First-principles data

Cs2SiH6 in Fm-3m, (110) surface, 11.8 Å film by HISS+SOC -> theoretical smallest direct gap 3.719 eV
orthorhombic LaYO3 in Pnma, (100) surface, 6.0 Å film by HISS -> theoretical smallest direct gap 4.791 eV
Rb2ZrBr6, (111) film, about 12 Å thick (on the ordered crystal's own axes), with Tl for the outermost Rb by PBEsol+SOC -> theoretical smallest direct gap 2.607 eV
CdHg2STe2 in Cmc21, (100) surface, 13.3 Å film by HSE06 -> theoretical smallest direct gap 1.520 eV
monoclinic AlNbO4, (110)-oriented surface, 3.6-Å-thick slab by PBEsol -> theoretical smallest direct gap 3.979 eV
NaCl, (001)-oriented surface, 11.2-Å-thick slab by HSE06@PBE -> theoretical smallest direct gap 6.381 eV [lab value: bulk NaCl (NaCl type, Fm-3m): band gap = 8.5 eV]
Rb2CuAuCl6 in I4/mmm, No. 139, (100)-oriented surface, 3.5-Å-thick slab by HSE06 -> theoretical smallest direct gap 1.757 eV
GaAlS2Se in Cm, No. 8, (010)-oriented surface, 5.6-Å-thick slab by PBEsol (remark: doubtful: the cells may differ in a second way, such as a distortion that only some of them made, so their differences needn't come from the stated change) -> theoretical smallest direct gap 2.110 eV